hexagonal β-CuSCN(21-30) slab by r²SCAN => specific surface energy 0.13 J/m^2
Hf2O in Pnnm, (010) surface by r²SCAN => work function φ 3.92 eV
KTi2F6 (potassium titanium fluoride) in Fm-3m, no. 225 by r²SCAN => cell volume per atom 14.8 Å³/atom
Sr3La4C14 (strontium lanthanum carbide) in Immm, no. 71 by r²SCAN => modulus of rigidity 33 GPa, Young's modulus of elasticity 88 GPa
Li5Sc4TiIr4TlSn5 in I-4, no. 82 by r2SCANh, of the electrons alone, at long wavelengths => refractive index (RI) 4.215, Δn 0.001
YInSiO4 in Pnma, no. 62 by r²SCAN => net magnetization 0.00 μB/atom
Mg5Ag2Sb4 (magnesium silver antimonide) in I-4, no. 82, gap: G0W0, wavelength: 365, period: 100, width: 30, height: 150 by r2SCAN with the gap of G0W0 from r2SCAN, with independent particles => film n at 365 nm 4.42, optical constant k of the film at 365 nm 1.92
Rh2WO6 (rhodium tungsten oxide) in P-31m, no. 162, temperature: 300 by Boltzmann equation in the hybrid HSE06 => direction-averaged lattice thermal conductivity κ_lat at room temperature from the HSE06 phonon BTE 32.97 W m⁻¹ K⁻¹, min. principal κ_L (300 K, BTE, HSE06) 29.21 W m⁻¹ K⁻¹, ratio of maximum to minimum directional lattice thermal conductivity at room temperature from the Boltzmann transport equation with HSE06 1.19, HSE06-BTE average phonon linewidth normalized by frequency at room temperature 0.90 %, ratio of coherences' conductivity κ_C to total lattice thermal conductivity at room temperature (Boltzmann equation, HSE06) 1.00 %
Na5Sb in Pmmn, (111) surface by r²SCAN => specific surface energy 0.19 J/m^2
SiPN3 in Pna21 by HSE => calculated min. direct gap 5.79 eV
LiW3O8 (lithium tungsten oxide) in P-1, no. 2 by HSE => calculated min. direct gap 0.78 eV
CoNiSi (cobalt nickel silicide) in C2/m, no. 12, (11-2) slab by r²SCAN => work function φ 4.92 eV